Computed values

LiH [Fm-3m]
functional: PBE+D3
static dielectric constant: 13
experiment: static permittivity = 12.9 (table mostly at 300 K)

BiSn5Cu3Au3 [P3m1]
functional: DFT-PBEsol
theoretical energy gap: 0.0 eV